1. CuInSbS4 [Imma, No. 74]: SevenNet-0 (machine-learned potential) bulk modulus B0 63 GPa
2. AsNi2GaO6 [R3, No. 146]: GGA-PBEsol bulk modulus B0 202 GPa
3. Mg2GdAg [I4/mmm]: r²SCAN bulk modulus B0 50 GPa
4. Sr2ZrPbO6 [C2/m, No. 12]: GGA-PBEsol bulk modulus B0 141 GPa
5. ScAuSn [P6_3/mmc, No. 194]: PET-MAD-S 1.6 (machine-learned potential) bulk modulus B0 82 GPa
6. YSc2ZnN [P4/mmm]: MACE-MPA-0 (machine-learned potential) bulk modulus B0 94 GPa
7. La2Zn2Cu [C2/m, No. 12]: PET-MAD-S 1.6 (machine-learned potential) (remark: doubtful: it relaxed to a cell whose proportions differ from the given one's by over 8%) bulk modulus B0 48 GPa
8. K2CdSi [Cmcm, No. 63]: GGA-PBEsol bulk modulus B0 18 GPa
9. RbNaBa2P2 [P-4m2, No. 115]: r²SCAN bulk modulus B0 27 GPa
10. Cd2Zn4Se3S3 [P1]: Stillinger-Weber (force field) bulk modulus B0 74 GPa
11. Mn4CoPd15 [P4/mmm, No. 123]: MACE-MPA-0 (machine-learned potential) bulk modulus B0 144 GPa
12. ZnIn2GeO6 [R3, No. 146]: SevenNet-l3i5+D3(BJ) (machine-learned potential) bulk modulus B0 140 GPa
13. Zr2TiMoSi4 [Pm, No. 6]: MACE-MPA-0 (machine-learned potential) bulk modulus B0 155 GPa
14. Cd4S3Te [Cmmm]: PET-MAD-S 1.6 (machine-learned potential) bulk modulus B0 70 GPa
15. Fe7Cu [Fm-3m, No. 225]: GGA-PBEsol (remark: doubtful) bulk modulus B0 213 GPa
16. Y2TeS [P6_3/mmc, No. 194]: r²SCAN bulk modulus B0 80 GPa
17. Ir2Ge3 [C2/c, No. 15]: PET-OMat-S (machine-learned potential) bulk modulus B0 126 GPa
18. YTaGe [P4/nmm, No. 129]: r²SCAN bulk modulus B0 114 GPa
19. ZnSiSbAs [I212121]: r²SCAN bulk modulus B0 66 GPa
20. ScGa2AlN4 [I-4]: r²SCAN bulk modulus B0 183 GPa
21. Li3AgSc8Ni4 [I4/mmm]: PET-OMat-S (machine-learned potential) bulk modulus B0 60 GPa
22. URh2Ga2 [Fmmm, No. 69]: MACE-MPA-0 (machine-learned potential) bulk modulus B0 122 GPa
23. Ta3MoN2 [P-3m1, No. 164], P-3m1-ordered, unlike-pair fraction 25%: PET-OMAD-S (machine-learned potential) bulk modulus B0 273 GPa
24. NbRh3 [P63/mmc]: HSE06 bulk modulus B0 288 GPa